Simulation summary

Within r2SCAN, an O atom (bonded to 3 In and 1 Zn at 1.98 to 2.40 Å) in amorphous In-Zn-O with In:Zn = 1:3 (defect-free, quenched sample 1) (remark: such values missed their lab check; a learned potential made the glass) is found to have a ¹⁷O quadrupolar coupling constant C_Q of -0.96 MHz and a η (EFG) of 0.19.

Within LAK on r²SCAN geometries, an O atom (bonded to 1 In, 1 Ga and 1 Zn; 2.61 Å from the defect) at interstitial H (charge +1; as a hydroxyl; nearest metals Ga at 2.4 Å, In at 2.6 Å, Zn at 2.8 Å, Ga at 3.2 Å and Zn at 3.3 Å) in amorphous InGaZnO<sub>4</sub> with a low mass density of 4.75 g cm⁻³ (remark: such values missed their lab check; a learned potential made the glass) is found to have a ¹⁷O quadrupolar coupling constant C_Q of 4.60 MHz.

An O atom (bonded to 3 In and 1 Zn at 1.95 to 2.24 Å) in amorphous In-Ga-Zn-O (In:Ga:Zn = 5:1:3) (defect-free, quenched sample 3) was studied in r2SCAN (remark: such values missed their lab check; a learned potential made the glass), where its ¹⁷O quadrupolar coupling constant C_Q equals 3.65 MHz and its η (EFG) equals 0.17.

An O atom (bonded to 1 In, 1 Ga and 2 Zn; 2.70 Å from the defect) at interstitial H (charge -1; as H on metal; nearest metals In at 1.8 Å, In at 2.1 Å, Zn at 2.5 Å, Ga at 2.5 Å and Zn at 3.2 Å) in amorphous In-Ga-Zn oxide (In:Ga:Zn = 4:2:3) was studied in HSE06 on r²SCAN geometries (remark: such values missed their lab check; a learned potential made the glass; usually not the lowest form at this charge), where its ¹⁷O quadrupolar coupling constant C_Q equals -4.79 MHz.

An O atom (bonded to 1 In, 2 Ga and 1 Zn; to 2 Ga and 2 Zn without the defect; 2.83 Å from the defect) at interstitial H (charge -1; as a hydroxyl; nearest metals Zn at 2.4 Å, Ga at 2.6 Å, Ga at 2.7 Å, Zn at 3.0 Å and Ga at 3.0 Å) in amorphous In-Ga-Zn-O (In:Ga:Zn = 1:1:2) was studied in r2SCAN (remark: such values missed their lab check; a learned potential made the glass; metals trap two of the electrons, and in HSE06 such forms are almost never as stable as charge +1), where its ¹⁷O quadrupolar coupling constant C_Q equals 3.46 MHz and its η (EFG) equals 0.84.

An O atom (bonded to 2 In and 2 Zn at 1.98 to 2.12 Å) in amorphous In-Ga-Zn-O (In:Ga:Zn = 2:1:2) (defect-free, quenched sample 2) was studied in r2SCAN (remark: such values missed their lab check; a learned potential made the glass), where its ¹⁷O quadrupolar coupling constant C_Q equals 3.15 MHz and its η (EFG) equals 0.73.

An O atom (bonded to 3 In and 1 Ga; 3.24 Å from the defect) at interstitial H (charge -1; as a hydroxyl; nearest metals In at 2.4 Å, In at 2.5 Å, In at 2.9 Å, Ga at 2.9 Å and Ga at 3.3 Å) in amorphous In-Ga-Zn-O (In:Ga:Zn = 3:1:1) was studied in r2SCAN (remark: such values missed their lab check; a learned potential made the glass; metals trap two of the electrons, and in HSE06 such forms are almost never as stable as charge +1), where its ¹⁷O quadrupolar coupling constant C_Q equals 2.98 MHz and its η (EFG) equals 0.32.

Within HSE06 on r²SCAN geometries, an O atom (bonded to 1 Ga and 2 Zn; 3.14 Å from the defect) at interstitial H (charge +1; as a hydroxyl; nearest metals Ga at 2.4 Å, Zn at 2.5 Å, Zn at 2.5 Å, Zn at 2.6 Å and Zn at 2.8 Å) in amorphous Ga-Zn oxide (Ga:Zn = 1:2) (remark: such values missed their lab check; a learned potential made the glass; includes a lasting rearrangement of the glass) is found to have a ¹⁷O quadrupolar coupling constant C_Q of 4.86 MHz.

Within r2SCAN, an O atom (bonded to 4 In; 3.05 Å from the defect) at an O vacancy holding two H (charge +2; as one H on metal and a hydroxyl; the missing O was bonded to 4 In; nearest metals In at 2.0 Å, In at 2.1 Å, In at 2.7 Å, In at 2.8 Å and In at 3.8 Å) in amorphous In2O3 (remark: such values missed their lab check; a learned potential made the glass; the sign means little, as η is near 1) is found to have a ¹⁷O quadrupolar coupling constant C_Q of -2.23 MHz and a η (EFG) of 0.97.

An O atom (bonded to 3 Ga and 1 Zn at 1.95 to 2.21 Å) in amorphous Ga-Zn oxide (Ga:Zn = 5:1) (defect-free, quenched sample 1) was studied in r²SCAN with semicore states (remark: such values missed their lab check; a learned potential made the glass), where its ¹⁷O quadrupolar coupling constant C_Q equals 3.27 MHz.

An O atom (bonded to 4 Zn; 3.79 Å from the defect) at interstitial H (charge -1; as a hydroxyl; nearest metals In at 2.3 Å, In at 2.7 Å, Zn at 2.8 Å, In at 2.8 Å and Zn at 3.0 Å) in amorphous In-Zn oxide (In:Zn = 1:1) was studied in HSE06 on r²SCAN geometries (remark: such values missed their lab check; a learned potential made the glass; it may ionize in a larger cell; metals trap two of the electrons, and in HSE06 such forms are almost never as stable as charge +1; includes a lasting rearrangement of the glass), where its ¹⁷O quadrupolar coupling constant C_Q equals 1.94 MHz.

Within r2SCAN, an O atom (bonded to 1 In, 2 Ga and 1 Zn; 2.65 Å from the defect) at an O vacancy holding two H (charge +2; as one H on metal and a hydroxyl; the missing O was bonded to 2 In, 1 Ga and 1 Zn; nearest metals Ga at 1.7 Å, In at 2.2 Å, Zn at 2.6 Å, In at 2.7 Å and Ga at 3.7 Å) in amorphous In-Ga-Zn-O (In:Ga:Zn = 1:3:2) (remark: such values missed their lab check; a learned potential made the glass) is found to have a ¹⁷O quadrupolar coupling constant C_Q of -1.51 MHz and a η (EFG) of 0.62.

Within LAK on r²SCAN geometries, an O atom (bonded to 3 Ga; 3.67 Å from the defect) at an O vacancy (charge +2; the missing O was bonded to 3 Ga; nearest metals Ga at 1.9 Å, Ga at 2.0 Å, Ga at 2.1 Å, Ga at 2.7 Å and Ga at 2.9 Å) in amorphous Ga<sub>2</sub>O<sub>3</sub> (remark: such values missed their lab check; a learned potential made the glass) is found to have a ¹⁷O quadrupolar coupling constant C_Q of 5.16 MHz.

An O atom (bonded to 1 Ga and 3 Zn; 1.67 Å from the defect) at an O vacancy holding two H (charge +2; as one H on metal and a hydroxyl; the missing O was bonded to 1 Ga and 3 Zn; nearest metals Ga at 1.7 Å, Zn at 2.0 Å, Zn at 2.1 Å, Zn at 2.4 Å and Ga at 3.3 Å) in amorphous In-Ga-Zn-O (In:Ga:Zn = 1:3:6) was studied in r2SCAN (remark: such values missed their lab check; a learned potential made the glass; includes a lasting rearrangement of the glass), where its ¹⁷O quadrupolar coupling constant C_Q equals -2.25 MHz and its η (EFG) equals 0.35.

Within LAK on r²SCAN geometries, an O atom (bonded to 1 In and 3 Ga; to 3 Ga without the defect; 3.77 Å from the defect) at interstitial H (charge -1; as a hydroxyl; nearest metals Ga at 2.4 Å, In at 2.5 Å, In at 2.8 Å, Ga at 2.9 Å and Ga at 3.0 Å) in amorphous In-Ga oxide (In:Ga = 1:2) (remark: such values missed their lab check; a learned potential made the glass; it may ionize in a larger cell; metals trap two of the electrons, and in HSE06 such forms are almost never as stable as charge +1) is found to have a ¹⁷O quadrupolar coupling constant C_Q of 4.01 MHz.

An O atom (bonded to 3 In and 1 Zn; 3.65 Å from the defect) at an O vacancy holding one H (charge -1; as H on metal; the missing O was bonded to 3 In and 1 Ga; nearest metals In at 1.6 Å, In at 1.7 Å, In at 2.5 Å, In at 3.3 Å and In at 3.4 Å) in amorphous In-Ga-Zn-O (In:Ga:Zn = 4:1:1) was studied in LAK on r²SCAN geometries (remark: such values missed their lab check; a learned potential made the glass; it may ionize in a larger cell; metals trap two of the electrons, and in HSE06 such forms are almost never as stable as charge +1), where its ¹⁷O quadrupolar coupling constant C_Q equals 2.33 MHz.

An O atom (bonded to 1 In and 2 Ga; 2.82 Å from the defect) at interstitial H (charge -1; as a hydroxyl; nearest metals Ga at 2.4 Å, Ga at 2.5 Å, In at 2.7 Å, In at 2.7 Å and Ga at 2.7 Å) in amorphous In-Ga oxide (In:Ga = 1:1) was studied in HSE06 on r²SCAN geometries (remark: such values missed their lab check; a learned potential made the glass; metals trap two of the electrons, and in HSE06 such forms are almost never as stable as charge +1; includes a lasting rearrangement of the glass), where its ¹⁷O quadrupolar coupling constant C_Q equals 5.63 MHz.

An O atom (bonded to 2 In and 2 Zn at 2.00 to 2.16 Å) in amorphous In-Ga-Zn oxide (In:Ga:Zn = 3:1:2) (defect-free, quenched sample 1) was studied in HSE06 on r²SCAN geometries (remark: such values missed their lab check; a learned potential made the glass), where its ¹⁷O quadrupolar coupling constant C_Q equals -1.20 MHz.

An O atom (neighbours Ga at 1.88 Å (which has 4 O), Zn at 1.98 Å (4 O), Zn at 2.01 Å (5 O); 2.98 Å from the defect) at an O vacancy holding one H (charge +1; as H on metal; the missing O was bonded to 2 Ga and 1 Zn; nearest metals Ga at 1.7 Å, Zn at 1.8 Å, Ga at 3.0 Å, Zn at 3.5 Å and Zn at 3.5 Å) in amorphous Ga-Zn-O with Ga:Zn = 1:5 was studied in LAK on r²SCAN geometries (remark: such values missed their lab check; a learned potential made the glass; includes a lasting rearrangement of the glass), where its ¹⁷O quadrupolar coupling constant C_Q equals 5.11 MHz and its η (EFG) equals 0.29.

Within r2SCAN, an O atom (bonded to 2 In and 1 Ga at 1.82 to 2.28 Å) in amorphous In-Ga-O with In:Ga = 3:1 (defect-free, quenched sample 3) (remark: such values missed their lab check; a learned potential made the glass) is found to have a ¹⁷O quadrupolar coupling constant C_Q of 1.58 MHz and a η (EFG) of 0.84.

Within r²SCAN with semicore states, an O atom (bonded to 3 In at 2.10 to 2.14 Å) in amorphous In-Ga-Zn-O (In:Ga:Zn = 3:2:1) (defect-free, quenched sample 1) (remark: such values missed their lab check; a learned potential made the glass) is found to have a ¹⁷O quadrupolar coupling constant C_Q of 5.32 MHz.

An O atom (neighbours Zn at 2.07 Å (which has 5 O), In at 2.12 Å (5 O), Zn at 2.13 Å (4 O), In at 2.19 Å (5 O); 2.44 Å from the defect) at an O vacancy holding one H (charge +1; as H on metal; the missing O was bonded to 1 In and 3 Zn; nearest metals Zn at 1.8 Å, In at 2.1 Å, Zn at 2.4 Å, Zn at 2.4 Å and In at 3.6 Å) in amorphous In-Ga-Zn-O (In:Ga:Zn = 5:1:6) was studied in HSE06 on r²SCAN geometries (remark: such values missed their lab check; a learned potential made the glass), where its ¹⁷O quadrupolar coupling constant C_Q equals -3.13 MHz and its η (EFG) equals 0.46.

An O atom (bonded to 3 Ga and 1 Zn; 3.11 Å from the defect) at an O vacancy holding one H (charge -1; as H on metal; the missing O was bonded to 1 In and 2 Ga; nearest metals Ga at 1.7 Å, In at 1.8 Å, Ga at 2.3 Å, Ga at 3.2 Å and Ga at 3.3 Å) in amorphous In-Ga-Zn-O (In:Ga:Zn = 1:4:1) was studied in LAK on r²SCAN geometries (remark: such values missed their lab check; a learned potential made the glass; metals trap two of the electrons, and in HSE06 such forms are almost never as stable as charge +1), where its ¹⁷O quadrupolar coupling constant C_Q equals 2.31 MHz.

An O atom (bonded to 1 In and 2 Ga at 1.87 to 2.16 Å) in amorphous In-Ga-Zn-O (In:Ga:Zn = 2:2:1) (defect-free, quenched sample 1) was studied in r²SCAN with semicore states (remark: such values missed their lab check; a learned potential made the glass), where its ¹⁷O quadrupolar coupling constant C_Q equals 5.66 MHz.